According to PBEsol ΔSCF on r²SCAN+rVV10 geometries, a Si atom (in C4H13N2Si; bonded to H and 2 N, and to N of the surface) of the adsorbed product of the step N-SiH2(NHtBu)* + NH2 → N-SiH(NH2)(NHtBu)* + H (earlier: SiH2(NHtBu)2 binds at N-H and loses NHtBu as tBuNH2) on β-Si3N4(0001) with 6.0 NH2 and 6.0 NH per nm² (coverage 0.67 per nm²) (remark: not checked against measurements; the product may have lower forms) has a core-level Si 2p3/2 binding-energy shift (relative to Si bonded to 2 H and 2 N in gaseous SiH2(NHtBu)2) of -1.20 eV.